DFT results

MACE-MPA-0 (machine-learned potential) predicts that CdZnSn₂As₄ in I-4 (remark: without LO-TO splitting) has a maximum zone-center phonon frequency (no LO-TO splitting) of 217 cm⁻¹.
GGA-PBEsol predicts that Pb₅SSe₂Te₂ in R3m (remark: without LO-TO splitting) has a maximum zone-center phonon frequency (no LO-TO splitting) of 193 cm⁻¹.
PET-MAD-S 1.6 (machine-learned potential) gives Sc₂AlN₃ in C2/m (strained +2.25% in shear between [010] and [100]) (remark: without LO-TO splitting) a maximum zone-center phonon frequency (no LO-TO splitting) of 763 cm⁻¹.
PET-OMat-S (machine-learned potential) predicts that WMoGa in I4mm (remark: without LO-TO splitting) has a maximum zone-center phonon frequency (no LO-TO splitting) of 230 cm⁻¹.
GGA-PBEsol predicts that Ag₂ZnBr₄ in I-4 (using the Ag₂ZnCl₄ cell parameters) (remark: without LO-TO splitting) has a maximum zone-center phonon frequency (no LO-TO splitting) of 238 cm⁻¹.
MACE-MPA-0 (machine-learned potential) predicts that IrGa in P6₃/mmc (remark: without LO-TO splitting) has a maximum zone-center phonon frequency (no LO-TO splitting) of 271 cm⁻¹.
MACE-MPA-0 (machine-learned potential) predicts that pyrochlore Lu₂Hf₂O₇ (remark: without LO-TO splitting) has a maximum zone-center phonon frequency (no LO-TO splitting) of 800 cm⁻¹.
rVV10 predicts that Ga₆Se₅S in P3m1 (+2.4% uniaxial strain parallel to [1-100]) (remark: without LO-TO splitting) has a maximum zone-center phonon frequency (no LO-TO splitting) of 298 cm⁻¹.